Computed values

orthorhombic ZrCu2Ni2Ga (space group No. 44) by LDA (remark: doubtful: it includes the strain energy of another functional's geometry) -> enthalpy of mixing ΔH_mix from the F-43m end members ZrNi4Ga and ZrCu4Ga -18.08 meV/atom